compound, case, functional, minimum Mg-Ru distance [Å], net Bader charge of the Mg solute atom [e], additional expansion perpendicular to the boundary plane vs. the clean boundary [Å]
Mg in the core of a Σ7 (0001) twist GB in hexagonal close-packed Ru, "Ru-site substitution, solute areal density 2.26 nm⁻²", r2SCAN, 2.60, 1.59, 0.04